Computed values

Crystal; Case; Theory; Remark; log10 of the net turnover frequency in s⁻¹ at 150 °C, neglecting competing reactions; log10 of the net turnover frequency in s⁻¹ at 250 °C, neglecting competing reactions; log10 of the net turnover frequency in s⁻¹ at 350 °C, neglecting competing reactions
amorphous HfO2 with 6.7 OH per nm²; "reaction O-H* + HfCp(NMe2)3 → O-Hf(C5H5)(NMe2)2* + HNMe2 (HfCp(NMe2)3 = (cyclopentadienyl)tris(dimethylamido)hafnium) at a full inhibitor layer of octylphosphonic acid (bound by OctPO3H2 + OH* → PC8H17O3* + H* + H2O; 5.0 per nm²), less one molecule per cell,, 1.19 nm² cell, gas at 10 Pa"; transition-state theory on r2SCAN+rVV10; "not checked against measurements; from a constrained structure, not a true saddle; one patch of a glass that a learned potential made; the final products' energy is unknown; the reference layer relaxed to a lower form; with estimated vibrations"; -87.5; -72.2; -61.7
bare TiN(100); "reaction [C2H5O]* + Ru(chd)(CO)3 → [C2H5O]Ru(chd)(CO)2* + CO (Ru(chd)(CO)3 = tricarbonyl(1,3-cyclohexadiene)ruthenium) at a full inhibitor layer of ethanol (bound by EtOH → C2H5O* + ½ H2; 6.7 per nm²), 1.78 nm² cell, gas at 10 Pa"; transition-state theory on r2SCAN+rVV10; "not checked against measurements; from a constrained structure, not a true saddle; its electronic state is in doubt; the final products' energy is unknown; with estimated vibrations"; -62.6; -51.0; -43.1